First-principles data

At the r2SCAN+rVV10 level, the reaction H(surface) + 1/2 Cl2(g) → Cl(surface) + 1/2 H2(g) on partially Cl-substituted Si(111):H (one H per top Si atom, 7.8 H nm⁻² exchanged for Cl) (surface area of 1.15 nm² per cell) (remark: this method missed its lab check on metals) shows a mean energy change of the reaction on going from zero to this coverage of -1.77 eV.
At the RPBE//r2SCAN+rVV10 level, the reaction Br(g) → Br(surface) on clean Ru(0001) surface after uptake of 15.9 Br atoms/nm² (surface area of 0.76 nm² per cell) (remark: r2SCAN+rVV10 missed its lab check; a rebuilt layer, which a real surface needn't reach) shows a mean energy change of the reaction on going from zero to this coverage of -1.72 eV.
According to rev-vdW-DF2//r2SCAN+rVV10, the reaction O(g) → O(surface) on clean Cu(111) surface after uptake of 6.1 O atoms/nm² (surface area of 0.66 nm² per cell) (remark: r2SCAN+rVV10 missed its lab check) has a mean energy change of the reaction on going from zero to this coverage of -4.64 eV.
At the RPBE//r2SCAN+rVV10 level, the reaction O(surface) + F2(g) → 2 F(surface) + 1/2 O2(g) on rearranged F-containing amorphous SiO2 after replacement of 4.1 O/nm² with 2 F each (surface area of 1.45 nm² per cell) (remark: not checked against measurements; a rebuilt layer, which a real surface needn't reach; one patch of a glass that a learned potential made) shows a mean energy change of the reaction on going from zero to this coverage of -3.89 eV.
At the rev-vdW-DF2//r2SCAN+rVV10 level, the reaction OH(surface) + 1/2 Br2(g) → Br(surface) + 1/2 O2(g) + 1/2 H2(g) on amorphous HfO2 with 6.7 OH per nm², after replacing 0.8 OH per nm² by Br (1.20 nm² cell) (remark: not checked against measurements; one patch of a glass that a learned potential made) shows a mean energy change of the reaction on going from zero to this coverage of 1.32 eV.
At the (RPA+rSE)@PBEsol//r2SCAN+rVV10 level, the reaction O(surface) + 2 HBr(g) → 2 Br(surface) + H2O(g) on pristine rutile TiO2(110) after substitution of 2 Br for each of 3.5 O/nm² (surface area of 1.15 nm² per cell) (remark: not checked against measurements; rSE may overbind here; sensitive to the slab's thickness) shows a mean energy change of the reaction on going from zero to this coverage of -1.26 eV.
At the RPBE//r2SCAN+rVV10 level, the reaction HCl(g) → Cl(surface) + 1/2 H2(g) on clean Al(100) surface after uptake of 9.4 Cl atoms/nm² (surface area of 1.27 nm² per cell) (remark: r2SCAN+rVV10 missed its lab check; a rebuilt layer, which a real surface needn't reach) shows a mean energy change of the reaction on going from zero to this coverage of -1.04 eV.
At the rev-vdW-DF2//r2SCAN+rVV10 level, the reaction HCl(g) → Cl(surface) + 1/2 H2(g) on initially bare β-Si3N4(10-10), after adsorbing 3.0 Cl per nm² (1.32 nm² cell) (remark: not checked against measurements; a rebuilt layer, which a real surface needn't reach) shows a mean energy change of the reaction on going from zero to this coverage of -2.17 eV.
According to r2SCAN+rVV10, the reaction 1/2 F2(g) → F(surface) on F/AlN(10-10) with 13.0 F atoms nm⁻² adsorbed on the originally clean surface (surface area of 0.93 nm² per cell) (remark: not checked against measurements; a rebuilt layer, which a real surface needn't reach; not fully relaxed) has a mean energy change of the reaction on going from zero to this coverage of -4.08 eV and a mean reaction energy between 8.6 nm⁻² and this coverage of -3.57 eV.
At the rev-vdW-DF2//r2SCAN+rVV10 level, the reaction 1/2 O2(g) → O(surface) on Si0.5Ge0.5(100)-(2×1), with one H on each dimer atom, after adsorbing 0.8 O per nm² (1.23 nm² cell) (remark: r2SCAN+rVV10 missed its lab check on metals; a rebuilt layer, which a real surface needn't reach; one random arrangement of the alloy) shows a mean energy change of the reaction on going from zero to this coverage of -3.45 eV.